Task: estimate the r²SCAN result for Ta3VRu2 (Cmmm).
Answer: lightness in the CIE L*a*b* color space 81, a* 1, yellowness (b*) 2 and CIELAB chroma 2

Task: estimate the r²SCAN result for Y6GeS5 (C2/m).
Answer: lightness in the CIE L*a*b* color space 51, a* -4, yellowness (b*) -7 and CIELAB chroma 8

Q: What does r²SCAN give for Nb3Cu3C (Fd-3m)?
A: The lightness in the CIE L*a*b* color space is 79, the a* is 1, the yellowness (b*) is 3 and the CIELAB chroma is 3.

Task: estimate the r²SCAN result for Sc3FeC4 (Immm).
Answer: lightness in the CIE L*a*b* color space 72, a* 1, yellowness (b*) 7 and CIELAB chroma 7

Q: What does r²SCAN give for NdMg12 (I4/mmm)?
A: The lightness in the CIE L*a*b* color space is 91, the a* is 1, the yellowness (b*) is -2 and the CIELAB chroma is 2.

Task: estimate the r²SCAN result for LaIr2Al3 (C2/m).
Answer: lightness in the CIE L*a*b* color space 79, a* 2, yellowness (b*) 7 and CIELAB chroma 8

Q: What does r²SCAN give for ScZrCuGa (F-43m)?
A: The lightness in the CIE L*a*b* color space is 74, the a* is 3, the yellowness (b*) is 2 and the CIELAB chroma is 3.

Q: What does r²SCAN give for Co3NiAl4 (P4/mmm)?
A: The lightness in the CIE L*a*b* color space is 73, the a* is 1, the yellowness (b*) is 7 and the CIELAB chroma is 7.

Task: estimate the r²SCAN result for Sr7Nb6O21 (R-3).
Answer: lightness in the CIE L*a*b* color space 35, a* -3, yellowness (b*) -9 and CIELAB chroma 10

Task: estimate the r2SCAN+rVV10 result for PdAuBi6 (R-3).
Answer: lightness in the CIE L*a*b* color space 89, a* 0.00, yellowness (b*) 1 and CIELAB chroma 1

Task: estimate the r²SCAN result for Hf2TcRu (Fm-3m).
Answer: lightness in the CIE L*a*b* color space 77, a* -4, yellowness (b*) 1 and CIELAB chroma 4

Task: estimate the r2SCAN+rVV10 result for Ba6AsSe2Cl3 (C2/m).
Answer: lightness in the CIE L*a*b* color space 39, a* -11, yellowness (b*) -7 and CIELAB chroma 13

Q: What does r²SCAN give for Pd4CuAl5 (P4/mmm)?
A: The lightness in the CIE L*a*b* color space is 72, the a* is 17, the yellowness (b*) is 1 and the CIELAB chroma is 17.

Task: estimate the r²SCAN result for Mg3Ag2Zn9 (Immm).
Answer: lightness in the CIE L*a*b* color space 91, a* 0.00, yellowness (b*) 2 and CIELAB chroma 2

Q: What does r²SCAN give for La4Pd12Au (Im-3m)?
A: The lightness in the CIE L*a*b* color space is 75, the a* is -2, the yellowness (b*) is -3 and the CIELAB chroma is 3.

Task: estimate the r2SCAN+rVV10 result for LaPdBi2 (P4/nmm).
Answer: lightness in the CIE L*a*b* color space 74, a* 1, yellowness (b*) 2 and CIELAB chroma 2

Task: estimate the r2SCAN+U result for BiMn2PtO8 (Cmmm).
Answer: lightness in the CIE L*a*b* color space 56, a* -2, yellowness (b*) -6 and CIELAB chroma 6

Task: estimate the r²SCAN result for ReBe22 (Fd-3m).
Answer: lightness in the CIE L*a*b* color space 78, a* -4, yellowness (b*) 5 and CIELAB chroma 6

Task: estimate the r²SCAN result for SrAgTe2S4 (I-42m).
Answer: lightness in the CIE L*a*b* color space 73, a* -2, yellowness (b*) 7 and CIELAB chroma 8

Q: What does r²SCAN give for Ca4IrPt (C2/c)?
A: The lightness in the CIE L*a*b* color space is 75, the a* is -2, the yellowness (b*) is 10 and the CIELAB chroma is 10.

Task: estimate the r²SCAN result for YAu2Si (Pnma).
Answer: lightness in the CIE L*a*b* color space 77, a* -1, yellowness (b*) -1 and CIELAB chroma 1

Task: estimate the r²SCAN result for Y6GeS4 (Cmcm).
Answer: lightness in the CIE L*a*b* color space 71, a* 8, yellowness (b*) 3 and CIELAB chroma 9

Q: What does r²SCAN give for SrTaO3 (Imma)?
A: The lightness in the CIE L*a*b* color space is 59, the a* is 37, the yellowness (b*) is 42 and the CIELAB chroma is 56.

Q: What does r2SCAN+rVV10 give for Ba2IrAuN (P4/mmm)?
A: The lightness in the CIE L*a*b* color space is 72, the a* is -3, the yellowness (b*) is 7 and the CIELAB chroma is 7.